HSE06 gives a vacant O site with H introduced at the defect near the boundary between HfO<sub>2</sub> and (001)-oriented Ge (0.4 Å into the amorphous HfO<sub>2</sub> from interface 1, the upper (001) face of germanium against HfO<sub>2</sub>) (remark: one site in one model; the passivant doesn't stay bonded at the defect; includes a wider rearrangement of the stack; not checked against measurements) a binding energy (positive if bound) relative to a free H atom (Fermi level at mid-gap of Ge) of 3.35 eV and a binding energy (positive if bound) relative to a free H atom (Fermi level at the CBM of Ge) of 3.01 eV.

HSE06 gives an added Cl atom (bonded to 1 Si at 2.01 Å; 5.5 Å into the amorphous SiO2 from the interface at the Si face (0001) of 4H-SiC) at a Si dangling bond (backed by three O) with added Cl (charge 0; 5.0 Å into the amorphous SiO2 from the interface at the Si face (0001) of 4H-SiC) in a stack of SiO<sub>2</sub>/4H-SiC (polar faces) (remark: one small model of the interface) an intrinsic-atomic-orbital (IAO) charge of Cl (ground state) of -0.27 e.

r2SCAN ΔSCF on r2SCAN+rVV10 geometries predicts that a C atom (bonded to O and 2 C; one of 2 alike) of intact adsorbed hexafluoroacetylacetone (enol) on non-crystalline Al<sub>2</sub>O<sub>3</sub> carrying 7.2 fluorine atoms per nm² of surface (at a coverage of 0.90/nm²) (remark: not checked against measurements; one small patch, and a learned potential made the glass; the surface is metastable, as it has a lower form) has an initial-state part of the C 1s shift (relative to C bonded to O and 2 C in gaseous Hhfac, a mean over 2 such atoms) of 1.27 eV.

HSE06 (relaxed in HSE06) predicts that Cl_O in amorphous Ga-Zn oxide (Ga:Zn = 1:1) (averaged over sites) (remark: a learned potential made the glass; not checked against measurements; some of its traps are shallow in r2SCAN, and may ionise in a larger cell) has a transition level below conduction band (+1/-1) of -0.08 eV.

rev-vdW-DF2 gives the Al-terminated NiAl(100) slab with S substituted at one Al site 5.7 Å below the surface a height of S above the clean surface's top atoms of -5.74 Å, a displacement of S from the lattice site of 0.04 Å, a distance from S to the nearest Ni of 2.44 Å, a distance from S to the nearest Al of 2.87 Å, a Bader charge of S of -0.67 e and a largest displacement of a host atom of 0.06 Å.

HISS predicts that W on In's site next to a vacancy of Zn in InGaZnO4 (P2/m) (with its cations ordered, on the In site with 6 O neighbours at a mean 2.19 Å, net spin 0 μB at charge +1 and 1 μB at charge 0) (remark: such values missed their lab check) has an emission width at 0 K (hole capture at charge 0) of 0.47 eV.

RPBE//rev-vdW-DF2 predicts that H loss from adsorbed CH<sub>3</sub>OH to give CH<sub>3</sub>O* and H* on Ir(111) after preadsorption of 1.9 C5H5 per nm² (lateral cell area: 1.61 nm²) (remark: the layer has a lower arrangement that the search missed; any barrier to entering the layer is left out) has an energy of the transition state relative to the gas-phase reactant of 0.92 eV.

transition-state theory with Eckart tunneling on CCSD(T)//ωB97X-D3(BJ) gives the homogeneous gas-phase protolytic reaction between WF<sub>6</sub> and HBr producing WBrF<sub>5</sub> and HF (remark: the same calculation in ωB97M-V missed its lab check on rates; part of the path wasn't followed, so the barrier may be higher; its basis overbinds saddles with such heavy atoms, so the barrier is probably too low) a log10 of the rate constant in cm³ molecule⁻¹ s⁻¹ (100 °C, high-pressure limit) of -28.5, a log10 of the rate constant in cm³ molecule⁻¹ s⁻¹ (200 °C, high-pressure limit) of -25.2, a log10 of the rate constant in cm³ molecule⁻¹ s⁻¹ (300 °C, high-pressure limit) of -23.0 and a log10 of the rate constant in cm³ molecule⁻¹ s⁻¹ (400 °C, high-pressure limit) of -21.4.

r2SCAN+rVV10 predicts that layered hexagonal phase of GaN with an indium cation fraction of 8.33%, constrained to stay flat (ε<sub>xx</sub> = ε<sub>yy</sub> = +2% referred to the wurtzite phase's (0001) plane, one SQS realization, Ga<sub>44</sub>In<sub>4</sub>N<sub>48</sub>) (remark: not checked against measurements) has a lattice constant a of 3.271 Å and a lattice constant c of 4.904 Å.

RPBE + harmonic transition-state theory on rescaled r2SCAN geometries and vibrations predicts that one oxygen atom introduced into the amorphous Cu<sub>50</sub>Ta<sub>50</sub> structure (ensemble average over cells, tunneling effects ignored) (remark: not checked against measurements; the glass itself settled at a site, which makes this unsure; a most stable site has a host atom moved to another place, and a lower one may have been missed; for H in metallic glasses such barriers are mostly above the measured ones; a learned potential made the glass; may be off by several orders of magnitude) has a log10 of the diffusivity in m²/s (25 °C) of -35.9, a log10 of the diffusivity in m²/s (100 °C) of -30.0 and a log10 of the diffusivity in m²/s (400 °C) of -19.6.

r2SCAN molecular dynamics gives one impact of a neutral 25 eV Ar atom on hydroxylated monoclinic HfO<sub>2</sub> (001) surface with a bridging-OH density of 7.6 nm⁻² (incident along the normal, aimed at a point 0.1 Å from the highest Hf atom, on a line that passes 1.83 Å from O at the top and 1.78 Å from O 0.3 Å below the top, slab at 0 K, depths below the host's highest atom, negative above it) (remark: one trajectory, not a mean) a distance from the projectile to its nearest atom (at 1.2 fs) of 3.54 Å, a distance from the projectile to its nearest atom (at 7.1 fs) of 3.07 Å, a distance from the projectile to its nearest atom (at 13 fs) of 2.64 Å, a distance from the projectile to its nearest atom (at 18.9 fs) of 2.25 Å, a distance from the projectile to its nearest atom (at 26.3 fs) of 1.77 Å and a distance from the projectile to its nearest atom (at 30.5 fs) of 1.60 Å.

RPBE on rescaled r2SCAN geometries gives a freestanding 0.78 nm (110) film of tantalum(III) nitride (#225) (5-layer slab at 300 K, current in the [1-10] direction) (remark: not checked against measurements) a ballistic conductance per width of 7.07 G₀/nm, a ballistic conductance per cross-sectional area of 0.698 ×10¹⁵ S/m², a ratio to the bulk's ballistic conductance per area of 0.432, a ratio to the bulk's conductivity (at the same constant relaxation time) of 0.202 and a share of the ballistic conductance in the majority spin channel of 55 %.

HISS gives a Ga vacancy near the interface of pseudomorphic Al0.25Ga0.75N on GaN(0001) (6.1 Å into the Al0.25Ga0.75N from interface 2, the N face, (000-1), of GaN against Al0.25Ga0.75N, at a site bonded to 4 N, Fermi level at the VBM of GaN, against α-Ga) (remark: one site in one model; a broken-symmetry spin state; a hybrid's energy for a metal is a doubtful reference; not checked against measurements) a formation energy (charge +1) of 6.79 eV.

PBEsol predicts that the band of the symmetric W-C stretch of C bonded to O and W (mixed with the skeletal bend at C bonded to O and W; one mode per cell) at the reacting site after the step W(CO)6 → W(CO)5* + CO* on clean (110) surface of molybdenum (A<sub>cell</sub> = 1.1 nm²) (remark: such values missed their lab check in r2SCAN+rVV10; the product may have lower forms) has a harmonic wavenumber of 438 cm-1.

ωB97M-V//ωB97X-D3(BJ) gives the product complex of the gas-phase protolysis InCp + PH3 → In(PH2) + CpH (singlet state) (remark: not checked against measurements) an enthalpy at 298 K relative to the separated reactants of 69.3 kJ/mol.

r2SCAN ΔSCF predicts that an O atom (of a hydroxyl; neighbours In at 2.16 Å (which has 6 O), In at 2.22 Å (5 O), Zn at 2.28 Å (5 O); H at 0.964 Å; 0.96 Å from the defect) at interstitial H (charge +1; as a hydroxyl; nearest metals In at 2.7 Å, In at 2.8 Å, Zn at 2.8 Å, Zn at 2.8 Å and Ga at 3.1 Å) in amorphous In-Ga-Zn oxide (In:Ga:Zn = 2:1:3) (remark: a learned potential made the glass; includes a lasting rearrangement of the glass; without the cell's charged background, about 0.2 eV higher per unit of positive charge) has a core-level O 1s binding-energy shift (relative to its element's mean in the defect-free film) of 1.25 eV.

PBEsol ΔSCF on r2SCAN+rVV10 geometries gives a surface Si atom (bonded to 4 Ni and Si, and to In of the adsorbate; level with the adsorbate-free surface's top heavy atom) beside intact adsorbed InCl3 on bare NiSi(010), in the setting Pnma, whose b is the shortest axis (coverage 0.89 per nm²) (remark: its lab check passed, but had no case like this; the thin slab distorts; the surface is metastable, as it has a lower form; partly dissociated, with a bond stretched by over 18%; at best metastable, as a reacted form is lower) a core-level Si 2p3/2 binding energy (from the Fermi level, calibrated to one measured line) of 99.58 eV and a core-level Si 2p3/2 binding-energy shift (relative to the substrate's own line) of -0.19 eV.

r2SCAN on HSE06 geometries predicts that the Ir<sub>Sn</sub> defect in rutile tin(IV) oxide (#136) (charge +2, spin 1/2, about D2h symmetry, nucleus: O with 1 Ir at 1.95 Å and 2 Sn at 2.11 to 2.16 Å, 1.95 Å from the atom with the most spin, mean of 4 alike) has a quadrupole coupling eQVzz/h of ¹⁷O of -4.75 MHz and a net spin on the atom (in its Voronoi cell) of 0.095 electrons.

r2SCAN-D4//ωB97X-D3(BJ) gives the gas-phase addition reaction of RuOF<sub>4</sub> with HBr giving Ru(OH)BrF<sub>4</sub> (remark: not checked against measurements; spin-contaminated) a reaction enthalpy at 298 K of -15.6 kJ/mol.

r2SCAN+rVV10 gives the reaction Al-O + H2 → Al-H + H-O of one molecule with one Al-O bond in amorphous HfAl2O5 (at one 1.79 Å bond picked as typical, with the attacked Al bonded to 4 O, and the leaving O to 2 Al and 2 Hf at angles of 107°, 109° and 110° to the bond) (remark: barely checked against measurements; a learned potential made the glass; other bonds change too; probably about 0.2 eV too low, to judge by coupled cluster on molecules; the search is unsure in glasses with a metal; the attacked bond doesn't fully break) a transition-state energy (relative to the free gas and the empty glass) of 2.71 eV and an activation barrier (from the molecule's lowest state beside the bond) of 1.09 eV.

TASK on r2SCAN geometries predicts that MgZnO2 (Pmc21) with H on 6.25% of the O sites (2.6×10²¹ cm⁻³) (ordered alloy, periodic array of neutral dopants, site beside 2 Mg and 2 Zn, at the undoped r2SCAN lattice, site symmetry m, no spin-orbit coupling) (remark: not checked against measurements; another form is close in energy, and other methods may prefer it) has a shift of the valence band edge on doping (aligned at the host's cores) of -0.145 eV, a spectral weight kept by the valence band edge of 80 %, a share of the valence band edge on H of 0.0 %, a shift of the conduction band edge on doping (aligned at the host's cores) of 0.237 eV, a spectral weight kept by the conduction band edge of 92 % and a share of the conduction band edge on H of 5.0 %.

HSE06 ΔSCF on r2SCAN+rVV10 geometries predicts that an O atom (bonded to C; accepting 3 H bonds from O) of intact adsorbed hexafluoroacetylacetone (enol) on hydroxylated (0001) slab of hexagonal La<sub>2</sub>O<sub>3</sub> (OH coverage: 10.0 nm⁻²) (at a coverage of 0.83/nm²) (remark: its lab check passed, but had no case like this; one of several forms of this termination; the surface is metastable, as it has a lower form; a bond of the surface opens; a little less sure, as it converged slowly) has a core-level O 1s binding energy (from the vacuum level of the adsorbate-free surface, calibrated to one measured line) of 534.59 eV.

PBEsol ΔSCF on r2SCAN+rVV10 geometries predicts that a C atom (in CHO2; bonded to H and 2 O) of reacted HCOOH (split into CHO2 (on Ga) and H (on N)) on clean GaN(10-10) surface (at a coverage of 1.01/nm²) (remark: not checked against measurements; other products may be lower; less sure, as electrons probably drifted into a level that the hole pulls down) has a core-level C 1s binding-energy shift (relative to C bonded to H and 2 O in gaseous HCOOH) of -2.11 eV.

PBEsol on rescaled r2SCAN geometries gives interstitial O (O<sub>i</sub>) diffusion in tantalum diboride (#191) (remark: not checked against measurements; the real crystal is probably full of vacancies, unlike this ideal one; a lower path may have been missed) a migration barrier for diffusion within the (001) plane (without zero-point energy) of 0.83 eV and a migration barrier for diffusion within the (001) plane (with zero-point energy from r2SCAN) of 0.79 eV.

harmonic transition-state theory on r2SCAN+rVV10//rev-vdW-DF2 gives the reaction Zr(CH3)2Cp2* → Zr(cyclo[CCHCHCHCH])(CH3)2(Cp)* + H* on Al-terminated D023-ZrAl3(110) (remark: the same calculation in rev-vdW-DF2 missed its lab check on barriers) a log10 of the forward rate constant in s⁻¹ (200 °C) of 5.2, a log10 of the forward rate constant in s⁻¹ (300 °C) of 6.5, a log10 of the forward rate constant in s⁻¹ (400 °C) of 7.4, a log10 of the backward rate constant in s⁻¹ (300 °C, per site at unit coverages) of 1.5 and a log10 of the reaction probability per collision from the gas (300 °C) of -4.9.

RPBE//rev-vdW-DF2 predicts that the dissociation of adsorbed AlHF<sub>2</sub> into adsorbed AlHF and F on Pt(111) (remark: this method puts whole depositions too far uphill) has a reaction energy (each species adsorbed separately) of 1.15 eV.

r²SCAN predicts that an In atom (with a share of the trapped electrons; neighbours O at 2.09, 2.27, 2.30, 2.46 and 2.50 Å; nearest metal In at 2.85 Å; 2.3 Å from the defect) at an O vacancy (charge 0; the missing O was bonded to 3 In and 1 Ga; nearest metals In at 1.7 Å, In at 2.3 Å, Ga at 2.5 Å, Ga at 2.8 Å and In at 2.8 Å) in amorphous In-Ga-Zn oxide (In:Ga:Zn = 2:3:1) (remark: a learned potential made the glass) has a gain of s electrons in the atom's sphere (relative to the same atom without the defect) of 0.13.

r²SCAN gives the Si_2Ge≡Ge• dangling bond with added F, near the SiO<sub>2</sub>/relaxed Si<sub>0.5</sub>Ge<sub>0.5</sub>(001) interface (Si<sub>0.5</sub>Ge<sub>0.5</sub> side of interface 2, d = 0.5 Å) (remark: one site in one model; the site was built around H, so may be tight; a lower structure may be missing; not checked against measurements) a binding energy (positive if bound) relative to interstitial F 8.8 Å into the Si0.5Ge0.5 (Fermi level at the VBM of Si0.5Ge0.5) of 1.76 eV, a binding energy (positive if bound) relative to interstitial F 8.8 Å into the Si0.5Ge0.5 (Fermi level at mid-gap of Si0.5Ge0.5) of 1.67 eV and a binding energy (positive if bound) relative to interstitial F 8.8 Å into the Si0.5Ge0.5 (Fermi level at the CBM of Si0.5Ge0.5) of 1.08 eV.

PBEsol ΔSCF on HSE06 geometries gives an N atom (bonded to 3 Si at 1.71 to 1.77 Å; 3.6 Å from the defect's centre; 5.3 Å into the amorphous Si3N4 from the interface at the N face (000-1) of GaN) at an N vacancy (charge +1; 3.7 Å into the amorphous Si3N4 from the interface at the Ga face (0001) of GaN) in a stack of Si<sub>3</sub>N<sub>4</sub>/GaN system (polar GaN orientations) (remark: atoms' shifts narrowly missed their lab check; one small model of the interface; includes a wider rearrangement of the stack; a lower structure may be missing; includes this model's interface dipole) a core-level N 1s binding-energy shift (relative to the mean line inside the GaN without the defect) of 0.13 eV, an initial-state part of the N 1s shift (relative to the mean line inside the GaN without the defect) of -0.73 eV and a final-state (screening) part of the N 1s shift (relative to the mean line inside the GaN without the defect) of 0.86 eV.

r2SCAN+rVV10//rev-vdW-DF2 gives CH<sub>3</sub>OH* → CH<sub>2</sub>OH* + H* on Ru(0001) precovered with 1.3 cod nm⁻² (1.59 nm² cell, cod: 1,5-cyclooctadiene) (remark: the same calculation in rev-vdW-DF2 missed its lab check on clean surfaces' barriers; the clean surface's cell may differ in width) an energy of the transition state less that on the clean surface, both relative to the gas of 0.31 eV.

rev-vdW-DF2 predicts that a single zirconium adatom on the clean (001) face of tetragonal W<sub>2</sub>N isostructural with β-Mo<sub>2</sub>N (remark: the same calculation in r2SCAN+rVV10 missed its lab check on barriers; the surface is metastable, as it has a lower form) has a hopping diffusion barrier in the easiest direction of 0.940 eV.

r²SCAN gives an O atom (bonded to 3 In; 2.97 Å from the defect) at an O vacancy holding one H (charge +1; as H on metal; the missing O was bonded to 2 In and 1 Ga; nearest metals Ga at 2.0 Å, In at 2.1 Å, In at 2.2 Å, In at 3.4 Å and In at 3.6 Å) in a-InGaO (In:Ga = 2:1) (remark: not checked against measurements; a learned potential made the glass; includes a lasting rearrangement of the glass; without the cell's charged background, about 0.2 eV higher per unit of positive charge; with the core hole its sign may differ) an initial-state O 1s binding-energy shift (relative to its element's mean in the defect-free film) of -0.11 eV and an initial-state O 1s binding-energy shift (relative to the same atom without the defect) of 0.17 eV.